r2SCAN run on HfRu2TiN2 in Pm finished: mean bond length between the Ru site and its 3 nearest neighbours = 2.109 angstrom